We ran DFT-r2SCAN on boron-doped Si3Ge (P-4m2) containing 1.9×10²⁰ cm⁻³ of substitutional B_Ge (1.56% of that sublattice) (ordered alloy, periodic array of neutral dopants, at the undoped r2SCAN lattice) (remark: not checked against measurements) and found that its spin–orbit coupling (SOC) contribution to the depth of EF below the valence band top for the pure host with rigid bands at the same hole density is 0.035 eV.

We ran DFT-r2SCAN on InAs (F-43m) with Zn on 6.25% of the In sites (1.1×10²¹ cm⁻³) (periodic array of neutral dopants, at the undoped r2SCAN+rVV10 lattice) (remark: not checked against measurements) and found that its spin–orbit coupling (SOC) contribution to the depth of EF below the valence band top for the pure host with rigid bands at the same hole density is 0.102 eV.

We ran DFT-r2SCAN on InP (F-43m) with Be on 1.56% of the In sites (3.1×10²⁰ cm⁻³) (periodic array of neutral dopants, at the undoped r2SCAN+rVV10 lattice) (remark: not checked against measurements) and found that its spin–orbit coupling (SOC) contribution to the depth of EF below the valence band top for the pure host with rigid bands at the same hole density is 0.025 eV.

We ran DFT-r2SCAN on crystalline SiGe (F-43m) containing 6.25 Sb_Si impurities per hundred Si sites (1.5×10²¹ cm⁻³) (ordered alloy, periodic array of neutral dopants, at the undoped r2SCAN lattice) (remark: not checked against measurements) and found that its spin-orbit-induced change in the band-filling energy EF − Ec of the undoped host at equivalent rigid-band electron doping is 0.000 eV.

We ran DFT-r2SCAN on Te-doped Si3Ge (P-4m2, 1.5×10²¹ cm⁻³, 4.17% of Si sites substituted) (ordered alloy, periodic array of neutral dopants, site beside 2 Si and 2 Ge, at the undoped r2SCAN lattice, site symmetry mm2) (remark: not checked against measurements; another form is close in energy, and other methods may prefer it) and found that its spin-orbit-induced change in the band-filling energy EF − Ec of the undoped host at equivalent rigid-band electron doping is 0.000 eV.

When Fd-3m Si_(1−x)Te_x with x = 0.781% (3.9×10²⁰ substitutional Te atoms per cm³) (periodic array of neutral dopants, at the undoped r2SCAN lattice) is calculated with DFT-r2SCAN (remark: not checked against measurements), the spin-orbit-induced change in the band-filling energy EF − Ec of the undoped host at equivalent rigid-band electron doping is 0.000 eV.

We ran r2SCAN on r2SCAN+rVV10 geometries on hexagonal 2H-WSe2 (P63/mmc) with Se sites 1.56% occupied by P (5.0×10²⁰ dopants/cm³) (bulk layered crystal, periodic array of neutral dopants, at the undoped r2SCAN+rVV10 lattice) (remark: not checked against measurements) and found that its spin–orbit coupling (SOC) contribution to the depth of EF below the valence band top for the pure host with rigid bands at the same hole density is -0.053 eV.

When heavily phosphorus-doped 3C-SiC (F-43m, doping concentration 3.0×10²¹ cm⁻³, 6.25% C-site substitution) (periodic array of neutral dopants, at the undoped r2SCAN lattice) is calculated with DFT-r2SCAN (remark: not checked against measurements), the spin-orbit-induced change in the band-filling energy EF − Ec of the undoped host at equivalent rigid-band electron doping is 0.000 eV.

When β-Ga2O3 (C2/m) with Hf on 4.17% of the Ga sites (1.6×10²¹ cm⁻³) (periodic array of neutral dopants, site beside 6 O, at the undoped r2SCAN lattice, site symmetry m) is calculated with DFT-r2SCAN (remark: not checked against measurements), the spin-orbit-induced change in the band-filling energy EF − Ec of the undoped host at equivalent rigid-band electron doping is 0.000 eV.

When bulk ZnO (P63mc) in which antimony occupies 6.25% of the zinc positions (impurity density 2.6×10²¹ cm⁻³) (periodic array of neutral dopants, at the undoped r2SCAN lattice, site symmetry 1) is calculated with DFT-r2SCAN (remark: not checked against measurements; another form is close in energy, and other methods may prefer it), the spin-orbit-induced change in the band-filling energy EF − Ec of the undoped host at equivalent rigid-band electron doping is 0.000 eV.

When Nb-doped In2O3 (Ia-3, 9.5×10²⁰ cm⁻³, 3.12% of In sites substituted) (periodic array of neutral dopants, site beside 6 O, at the undoped r2SCAN lattice, site symmetry 2) is calculated with DFT-r2SCAN (remark: not checked against measurements; another form is close in energy, and other methods may prefer it), the spin-orbit-induced change in the band-filling energy EF − Ec of the undoped host at equivalent rigid-band electron doping is -0.002 eV.

We ran r2SCAN on r2SCAN+rVV10 geometries on 2H-WSe2 (P63/mmc) containing 2.0×10²¹ cm⁻³ substitutional Ta_W defects (12.5% of W sites) (bulk layered crystal, periodic array of neutral dopants, at the undoped r2SCAN+rVV10 lattice) (remark: not checked against measurements) and found that its spin–orbit coupling (SOC) contribution to the depth of EF below the valence band top for the pure host with rigid bands at the same hole density is -0.028 eV.